First-principles data

compound  symmetry  case  method  linear-elastic shear modulus [GPa]
GaSb  F-43m  in shear on (111) along [-1-12], other stresses relaxed  r²SCAN  28.6
InN  P63mc  wurtzite structure, in shear on (10-10) along [-12-10], other stresses relaxed  r²SCAN  57
BN  P63/mmc  layered hexagonal structure, in shear on (10-10) along [-12-10], other stresses relaxed  r2SCAN+rVV10  364
CoO2Pt  R-3m  delafossite structure, in shear on (0001) along [01-10], other stresses relaxed  r²SCAN  85